| crystal | case | functional | remark | vertical level above valence band (charge 0 to -1) [eV] | vertical level below conduction band (charge 0 to -1) [eV] | vertical level above valence band (charge -1 to 0) [eV] | vertical level below conduction band (charge -1 to 0) [eV] | vertical level above valence band (charge -1 to -2) [eV] | vertical level below conduction band (charge -1 to -2) [eV] |
|---|---|---|---|---|---|---|---|---|---|
| amorphous Si0.4N0.4O0.2 | Ru dopant on a Si site (Ru_{Si}), mean across sites | hybrid DFT (HSE06) | this method missed its lab check in oxides; a learned potential made the glass | 3.21 | 1.48 | 1.19 | 3.50 | 4.48 | 0.21 |